tetragonal Cu1 Ge2 Pd1 Sr1 (space group I4̄m2, tetragonal), under 8 GPa pressure
functional: GGA-PBEsol
average volume per atom: 17 Å^3/atom